DFT results

Calculations on tetragonal Cu1 Fe2 Se4 Tl1 (space group P4$_{1}$22) with r²SCAN+rVV10 yield a maximum altermagnetic splitting ΔE$_{max}$ of 0.26 eV, an avg. altermagnetic splitting ΔE$_{avg}$ of 0.049 eV and an energy by which the lowest altermagnetic ordering is favored over its best non-AM competitor of 0.4 meV per magnetic atom.
With r²SCAN, we obtain for orthorhombic Mg1 Mn1 Se2 (space group P222$_{1}$) a maximum altermagnetic splitting ΔE$_{max}$ of 0.42 eV, an avg. altermagnetic splitting ΔE$_{avg}$ of 0.094 eV and an energy by which the lowest altermagnetic ordering is favored over its best non-AM competitor of 7.3 meV per magnetic atom.